Simulation summary

With PBE, we obtain for θ-Al2O3 (-1.6% (001) biaxial strain) a harmonic average of the effective mass of holes over crystal directions of 4.233 mₑ, a strain energy E_s of 5.919 meV atom⁻¹ and a mean in-plane stress (negative in compression) of -6.127 GPa.
With LDA, we obtain for SnPtS2Se2 [C2/m] (remark: doubtful: the gap is so narrow that the bands may be inverted) a harmonic average of the effective mass of holes over crystal directions of 0.386 mₑ.
Calculations on ScIn2Ga3N6 [P31m] (lattice parameters set to ScIn2Al3N6 values) with PBEsol (remark: doubtful) yield a harmonic average of the effective mass of holes over crystal directions of 1.401 mₑ.
With r2SCAN, we obtain for SrMgBr4 [P4/mmm] a harmonic average of the effective mass of holes over crystal directions of 0.818 mₑ.
With PW91, we obtain for an isolated sheet of W2SSe3 (uniaxially strained in-plane by +3%, normal to a shortest lattice vector, remaining dimensions unchanged) (remark: doubtful) a harmonic average of the effective mass of holes over crystal directions of 2.491 mₑ.
Calculations on Mg4SnGeSi2N8 [P1] with PBE yield a harmonic average of the effective mass of holes over crystal directions of 1.818 mₑ.
Calculations on In2GaAl3N6 [Cm] (-1.5% (001) biaxial strain) with PBE+D3 (remark: doubtful) yield a harmonic average of the effective mass of holes over crystal directions of 1.150 mₑ.
Calculations on Ge2Y2Te5 [P-3m1] (-0.5% strain applied along the [1-100] axis) with LDA yield a harmonic average of the effective mass of holes over crystal directions of 0.362 mₑ, a strain energy E_s of 0.169 meV atom⁻¹ and a uniaxial stress σ (positive in tension) of -0.360 GPa.
Calculations on InS [P63/mmc] (lattice parameters set to InSe values) with r2SCAN+rVV10+SOC yield a harmonic average of the effective mass of holes over crystal directions of 0.432 mₑ, an arithmetic mean of the Voigt and Reuss shear moduli of 10.20 GPa, an aggregate Young's modulus Y (VRH) of 23.30 GPa, a C11 of 61.44 GPa and a C12 of 14.71 GPa.
With LAK, we obtain for FeGa3 [P42/mnm] (under biaxial strain of +2.4% in the (001) plane, other dimensions fixed) a harmonic average of the effective mass of holes over crystal directions of 1.584 mₑ.
With vdW-DF-cx, we obtain for SnGeS2 [R3m] a harmonic average of the effective mass of holes over crystal directions of 0.187 mₑ.
With PBE+D3(BJ), we obtain for YTaBr7F [P1] (remark: doubtful) a harmonic average of the effective mass of holes over crystal directions of 2.187 mₑ.
Calculations on LaBi2FeO6 [R3] with LDA (remark: doubtful) yield a harmonic average of the effective mass of holes over crystal directions of 2.023 mₑ.
Calculations on Cu2ScGaO4 [P-3m1] with PBE (remark: doubtful) yield a harmonic average of the effective mass of holes over crystal directions of 1.568 mₑ.
With PBEsol, we obtain for Na4SSe [P4/mmm] (+1% (001) biaxial strain) (remark: doubtful) a harmonic average of the effective mass of holes over crystal directions of 0.825 mₑ.
With LDA, we obtain for Al5Ga2N7 [R3m] a harmonic average of the effective mass of holes over crystal directions of 0.800 mₑ.